Calculated properties

Mn2SbO6 [#136]
functional: r2SCAN+U
maximum atomic magnetic moment μ_max: 3.16 μ_B
μ_0M_s: 0.86 T
abs(P(EF)): 100 %
energy change from FM to the most stable non-FM ordering: 21 meV per magnetic atom

RuSrN2 [#123]
functional: r²SCAN
crystal density: 6.24 g/cm3
energy above the convex hull of competing phases: 73 meV atom⁻¹
E_coh per atom: 4.83 eV/atom
density of states at the Fermi level: 0.41 per eV per atom